Within harmonic transition-state theory on rev-vdW-DF2, breakdown of CoO(CH2CHCH2) already adsorbed on cobalt (0001) into CoO* and CH2CHCH2* (remark: this method missed its lab check on barriers) is found to have a base-10 logarithm of the forward reaction rate constant in s⁻¹ at 200 °C of 5.5, a base-10 logarithm of the forward reaction rate constant in s⁻¹ at 300 °C of 6.8, a base-10 logarithm of the forward reaction rate constant in s⁻¹ at 400 °C of 7.7 and a log10 of the reverse rate constant in s⁻¹ at 300 °C, per site at unit coverages of 8.9.
Within RPBE on r²SCAN+rVV10 geometries, one Fe atom on unsupported monolayer 1H-MoS2 with a 21.8° tilt boundary of pentagon-heptagon pairs, S-S bonded (remark: the same calculation in r2SCAN+rVV10 missed its lab check) is found to have a binding strength at the deepest site, measured from the isolated atom (positive if bound) of 4.73 eV, a relative energy of the permeation transition state (reference: isolated atom) of -3.77 eV, an energy of the lowest-energy site referenced to the adatom on the pristine sheet of -3.16 eV and a ΔETS for passing through the sheet (ref. adatom on pristine sheet) of -2.20 eV.
The point defect Ru(Al) in AlSb was studied in DD-RSH-CAM (remark: spin-orbit coupling matters here, and is left out; less sure for a partly filled d or f shell), where its ε(+/0) − Ev equals 0.46 eV and its donor ionization energy (+/0) equals 1.33 eV.
Within r²SCAN+rVV10//rev-vdW-DF2, 1,3-cyclohexadiene adsorbed on Rh(211) (chd: 1,3-cyclohexadiene) (remark: the same calculation in rev-vdW-DF2 missed its lab check; the slab's lower magnetic state isn't used) is found to have an adsorption energy, with more negative values meaning stronger binding of -3.33 eV and a formation energy relative to CH4(g) and H2(g) of 4.07 eV.
Within ωB97M-V//ωB97X-D3(BJ), gaseous Ta(NH2)2 (name: diamidotantalum) is found to have an anion energy change on optimisation from the neutral molecule's geometry of -0.09 eV.
Within r²SCAN+rVV10, a Cl atom (bonded to Si; Cl-Si 2.26 Å) of intact adsorbed Si2Cl6 on clean Si(100)-p(2×2) surface with asymmetric dimers (coverage 0.85 per nm²) (remark: at best metastable, as a reacted form is lower) is found to have a vertical position with respect to the top non-H surface atom prior to adsorption of 1.0 Å.
Within PBEsol on r²SCAN geometries, the (110) antiphase boundary in cubic ZnS (space group F-43m, #216) (after sliding sideways from the ideal structure) (remark: not checked against measurements) is found to have a planar fault energy of 2320 mJ/m².
A Zn atom (bonded to 5 O; 3.79 Å from the defect) at an O vacancy holding one H (charge -1; as H on metal; the missing O was bonded to 3 In and 1 Ga; nearest metals Ga at 2.3 Å, In at 2.3 Å, In at 2.4 Å, In at 2.5 Å and Zn at 3.1 Å) in a-InGaZnO (In:Ga:Zn = 1:2:1) was studied in LAK on r²SCAN geometries (remark: such values missed their lab check; a learned potential made the glass; it may ionize in a larger cell; metals trap two of the electrons, and in HSE06 such forms are almost never as stable as charge +1; includes a lasting rearrangement of the glass), where its ⁶⁷Zn NQCC (C_Q) equals 22.2 MHz.